Simulation summary

[DFT-r2SCAN] indium monophosphide, defect pair of a P vacancy defect and a H interstitial defect, charge 0, atom: In with 1 H at 2.01 Å and 3 P at 2.53 to 2.60 Å, 2.0 Å from the defect (remark: the vacancy's electrons may be shared out unevenly): ground-state Bader charge of In = 0.83 e, Δq_Bader(In) relative to the pristine bulk = 0.01 e
[r2SCAN on r2SCAN+rVV10 geometries] bare (111) slab of bixbyite-phase In₂O₃, surface In atom (bonded to 5 O; 0.9 Å below the surface's top heavy atom; one of 12 alike): Bader charge on In in the ground state = 1.88 e, Q_Bader of In (final state, incl. core-hole charge) = 2.29 e, range of initial-state In 3d5/2 core-level shifts among like atoms (max − min) = 0.47 eV
[r2SCAN on r2SCAN+rVV10 geometries] bare non-crystalline InGaZnO₄, surface In atom (bonded to 4 O; 4.2 Å below the adsorbate-free surface's top heavy atom) beside reacted F2 (split into F (on Ga and Zn) and F (on Zn)), θ = 0.86 nm⁻² (remark: one small patch, and a learned potential made the glass; other products may be lower): Bader charge on In in the ground state = 1.91 e, Q_Bader of In (final state, incl. core-hole charge) = 2.30 e